Computed values

Calculations on the reaction Al* + 3 F* + 2 THF(g) → Al vacancy + AlF3(THF)2(g) at a top Al atom (originally bonded to 3 F and 3 O) on fluorinated α-Al2O3(0001) with 10.2 F/nm² (1.37 nm² cell of a rebuilt version of the surface) with ωB97M-V//r2SCAN+rVV10 (remark: not checked against measurements; the surface has many rebuilt forms, and lower ones may exist) yield an overall reaction energy per atom removed of 2.12 eV.

With rev-vdW-DF2//r2SCAN+rVV10, we obtain for the reaction Hf* + 4 F* + 3 Hdmae(g) → Hf vacancy + HfF(dmae)3(g) + 3 HF(g) (dmae = 2-dimethylaminoethoxide) at a top Hf atom (originally bonded to 6 F) on HfF4(100) (cell area 1.52 nm²) (remark: r2SCAN+rVV10 missed its lab check on which materials etch) an overall reaction energy per atom removed of 2.77 eV.

With HSE06-D3(BJ)//r2SCAN+rVV10, we obtain for the reaction Sn* + 4 F* + 4 Htfac(g) → Sn vacancy + Sn(tfac)4(g) + 4 HF(g) (tfac = trifluoroacetylacetonate) at a top Sn atom (originally bonded to 6 F) on SnF4(001) (cell area 1.65 nm²) (remark: r2SCAN+rVV10 missed its lab check on which materials etch) an overall reaction energy per atom removed of 4.19 eV.

Calculations on the reaction Zr* + 4 F* + NMe3(g) → ZrF4(NMe3)(g) at the added Zr atom (originally bonded to 6 F) on β-ZrF4(100) carrying one extra ZrF4 formula unit (cell area 1.54 nm²) with ωB97M-V//r2SCAN+rVV10 (remark: not checked against measurements) yield an overall reaction energy per atom removed of 0.82 eV.

Calculations on the reaction Al* + 3 F* + 2 HNMe2(g) → Al vacancy + AlF(NMe2)2(g) + 2 HF(g) at a top Al atom (originally bonded to 5 F) on α-AlF3 (11-20) surface (cell area 1.39 nm²) with HSE06-D3(BJ)//r2SCAN+rVV10 (remark: r2SCAN+rVV10 missed its lab check on which materials etch) yield an overall reaction energy per atom removed of 5.79 eV.